Calculated properties

Formula, Symmetry, Theory, Result
Co2C, #58, r²SCAN, "ε″ (interband, 3 eV) 18; ε″ (interband, 5 eV) 8.3"
Ta4FeRu3, #139, r²SCAN, "ε″ (interband, 0.5 eV) 73; ε″ (interband, 0.75 eV) 41; ε″ (interband, 1 eV) 33; ε″ (interband, 1.25 eV) 31; ε″ (interband, 1.5 eV) 24; ε″ (interband, 2 eV) 22"